Q: What does r2SCAN meta-GGA give for an H atom (neighbours Ga at 1.79 Å (which has 4 O); nearest O at 1.94 and 2.21 Å) at interstitial H (charge 0; as H on metal; nearest metals Ga at 1.8 Å, Ga at 2.5 Å, Ga at 2.5 Å, Ga at 2.8 Å and Ga at 3.0 Å) in Ga2O3 (amorphous) (remark: a learned potential made the glass; this form is never the stable one in HSE06)?
A: The s-projected atomic spin population (PAW sphere) is 0.243 electrons.

Q: What does r2SCAN+rVV10 give for a surface Si atom (bonded to 3 O, and to O of the adsorbate; 1.8 Å below the adsorbate-free surface's top heavy atom) beside reacted HCHO (turned into CH3O2 (with OH from the slab, on Si)) on α-cristobalite SiO2(101) slab with single (Q3) silanols at a coverage of 4.9 nm⁻² (coverage 0.61 per nm²) (remark: other products may be lower)?
A: The minimum Si–O bond length is 1.61 Å, the max. Si-O bond distance is 1.62 Å and the bond length between surface Si and adsorbate O is 1.61 Å.

Task: estimate the r2SCAN with semicore states result for a Ga atom (bonded to 4 O at 1.82 to 1.87 Å) (the higher in coupling of 2 such) in InGaZnO4 (amorphous) (defect-free, quenched sample 7) (remark: such values missed their lab check; a learned potential made the glass; the sign means little, as η is near 1).
Answer: ⁷¹Ga C_Q 16.6 MHz

Q: What does r2SCAN-D4//ωB97X-D3(BJ) give for the product complex of the gas-phase reaction Ru(C2H5)Cp(CO)2 + Si(NH2)4 → Ru(NHSi(NH2)3)(C2H5)(CO)2 + CpH (singlet; second reactant: a molecular model of an amino group; surface modeled: silicon nitride) (remark: not checked against measurements)?
A: The H(298 K) − ΣH(free reactants, 298 K) is 57.2 kJ/mol.

Task: estimate the r2SCAN+rVV10 result for HfCl4 on bare beta-Mo2N(001) (coverage 0.69 per nm², intact) (remark: the surface is metastable, as it has a lower form).
Answer: sum of the net atomic Bader charges over the adsorbate -0.79 e and adsorption-induced work function change 0.25 eV

Q: What does r2SCAN+rVV10 give for indium- and tantalum-codoped ZrO2, space group Pbcn (No. 60), cation-site fractions 6.25% In and 6.25% Ta (stress-free, one quasi-random Zr28In2Ta2O64 cell)?
A: The Q_Bader(In), mean is 2.03 e, the Q_Bader(Zr), mean is 2.70 e, the Q_Bader(Ta), mean is 3.05 e and the Q_Bader(O), mean is -1.34 e.

Q: What does rev-vdW-DF2 give for CHCHCCCH2CHC* on Ir(111)?
A: The Bader net charge Q_ads is -0.79 e, the adsorbate-induced work function change, one adsorbate per 1.03 nm² is -1.16 eV and the highest unscaled harmonic adsorbate frequency ω_max is 3057 cm⁻¹.

Task: estimate the harmonic transition-state theory on r2SCAN+rVV10//rev-vdW-DF2 result for breakdown of Ni(PF3)4 already adsorbed on Ni/Si-terminated NiSi(111) into Ni(PF3)3* and PF3* (remark: the same calculation in rev-vdW-DF2 missed its lab check on barriers).
Answer: log10 of the forward rate coefficient in s⁻¹ at 200 °C 1.8, log10 of the forward rate coefficient in s⁻¹ at 300 °C 3.5, log10 of the forward rate coefficient in s⁻¹ at 400 °C 4.7, log10 of the backward rate constant in site⁻¹ s⁻¹ at 300 °C and unit coverages -8.3 and log₁₀ of the surface reaction probability per collision from the gas phase at 300 °C -9.0

Task: estimate the HSE06-D3(BJ)//r2SCAN+rVV10 result for the reaction H* + H* → H2(g) (recombinative desorption) at facing atoms of two dimer rows (Ge-H and Ge-H) on otherwise uncovered silicon (001) surface with 2×1 periodicity (2.36 nm² cell) (remark: not checked against measurements; a bare dimer is flat rather than buckled in some state; a state with two lone dangling bonds may have a lower, spin-polarized form; includes a rearrangement after desorption).
Answer: product desorption energy -0.54 eV

Task: estimate the rev-vdW-DF2 result for the H-transfer step from adsorbed CHCHCHCHCHCC to the Mo(110) surface, CHCHCHCHCHCC* → CCHCHCHCHCC* + H* (remark: not checked against measurements).
Answer: surface reaction energy ΔE, each adsorbate in its own cell -0.34 eV

Task: estimate the transition-state theory on ωB97M-V//r2SCAN+rVV10 result for bis(ethylcyclopentadienyl)ruthenium adsorbed on a full inhibitor layer of butanethiol (bound by BuSH + OH* → C4H9S* + H2O; 3.3 per nm²), less one molecule per cell, on amorphous HfO2 film surface with an areal OH density of 6.7/nm² (1.19 nm² cell) (remark: not checked against measurements; one patch of a glass that a learned potential made; with estimated vibrations).
Answer: activation energy of non-dissociative desorption at 250 °C (Arrhenius) 1.08 eV, lg(k_des/s⁻¹), molecular desorption, T = 150 °C 5.4, lg(k_des/s⁻¹), molecular desorption, T = 250 °C 7.8 and lg(k_des/s⁻¹), molecular desorption, T = 350 °C 9.5

Task: estimate the r2SCAN+rVV10 result for a short-circuited metal-ferroelectric-metal capacitor of P4mm PbTiO3(001) with RuO2-terminated SrRuO3(001) as the metal (17 cation planes thick, ending in PbO, at -3% biaxial strain, cubic perovskite SrRuO3 strained to fit the film, abrupt single-domain model, planes counted from the interface that the polarization points away from) (remark: not checked against measurements).
Answer: mean QTAIM charge of the cations in cation plane 13 1.43 e, mean QTAIM charge of the cations in cation plane 14 2.27 e, mean QTAIM charge of the cations in cation plane 15 1.43 e, mean QTAIM charge of the cations in cation plane 16 2.26 e and mean QTAIM charge of the cations in cation plane 17 1.41 e

Task: estimate the HSE06 at r2SCAN's lattice result for a defect pair of hydrogen in an interstitial position and substitutional boron on the silicon site in beta-Si3N4 (charge 0, C1 symmetry).
Answer: H–N bond length at the defect 1.010 Å, H···N distance from the defect H atom to the nearest acceptor it points toward 2.003 Å and interatomic distance d_B–N from the defect B, averaged over 3 adjacent N atoms 1.496 Å

Task: estimate the harmonic transition-state theory on r2SCAN+rVV10//rev-vdW-DF2 result for the reaction Ti(C6H6)2* → Ti(C6H6)* + C6H6* on Al-terminated Al3Ti(110) (remark: the same calculation in rev-vdW-DF2 missed its lab check on barriers; DFT didn't follow the whole path).
Answer: log10 of the forward rate coefficient in s⁻¹ at 200 °C 6.4, log10 of the forward rate coefficient in s⁻¹ at 300 °C 7.6, log10 of the forward rate coefficient in s⁻¹ at 400 °C 8.5, log10 of the backward rate constant in site⁻¹ s⁻¹ at 300 °C and unit coverages -4.7 and log₁₀ of the surface reaction probability per collision from the gas phase at 300 °C -2.9

Q: What does transition-state theory on r2SCAN+rVV10 give for (2,4-dimethylpentadienyl)(ethylcyclopentadienyl)ruthenium adsorbed on a full inhibitor layer of butylphosphonic acid (bound by BuPO3H2 → PC4H10O3* + ½ H2; 5.6 per nm²), less one molecule per cell, on clean (100) surface of TiN (1.78 nm² cell, gas at 10 Pa) (remark: not checked against measurements; with estimated vibrations)?
A: The lg θeq for molecular adsorption at 250 °C, with no reactions considered is -9.7.

Task: estimate the r2SCAN-D4//ωB97X-D3(BJ) result for gaseous OsI4⁺ (doublet, cation of: osmium tetraiodide) (remark: the ion may have a lower form).
Answer: E_elec(S = 3/2) − E_elec(S = 1/2) 0.20 eV